Calculated properties

Formula  Symmetry  System  Functional  Remark  Result
ThCr2Si2-type As2Ni2Pr(001) slab  -  top layer a half layer of Pr, then As  DFT-r2SCAN  -  γ_surf 1.06 J m⁻²
BrMoO4Pr(100) slab  P-1, no. 2  top layer O, then O and Br, from the bulk band edges  DFT-HSE06  4f levels left out  EA 4.79 eV